Calculated properties

Within DFT (PBE), a niobium-on-tantalum substitution in TaWAs₂ (Pmm2, orthorhombic) (25% Nb substitution) is found to have an electronic density of states near the Fermi level (within about 0.4 eV) of 0.413 states/eV per atom.